DFT results

Crystal; Symmetry; Case; Functional; Cross-section σ at the first carbon K-edge NEXAFS peak with a full 1s hole [Mb]
TaUC2; R-3m; element: C, hole: whole; r2SCAN, with a whole hole; 2.486